Simulation summary

r2SCAN+D4 predicts that InAl3AsSb3 (space group Cm) (+1% biaxial strain in the (001) plane) has a total energy per atom referenced to zero strain of 1.793 meV/atom and a mean in-plane stress (negative in compression) of 0.996 GPa.
PET-MAD-S 1.6 (machine-learned potential) predicts that Zn₃MoO₆ (space group R3, rhombohedral) ((0001) plane strained biaxially by +1%) has a total energy per atom referenced to zero strain of 1.574 meV/atom and a mean in-plane stress (negative in compression) of 2.263 GPa.
r²SCAN gives B₃N₂As (space group I-4m2, tetragonal) (uniaxial strain ∥ [001]: -3.6%) a total energy per atom referenced to zero strain of 16.39 meV/atom and a uniaxial tensile stress (negative in compression) of -17.27 GPa.
MACE-MPA-0 (machine-learned potential) predicts that Gd₃GaO (space group Pm-3m, cubic) (uniaxial strain ∥ [001]: -3.6%) (remark: not the ground state) has a total energy per atom referenced to zero strain of 12.29 meV/atom and a uniaxial tensile stress (negative in compression) of -5.092 GPa.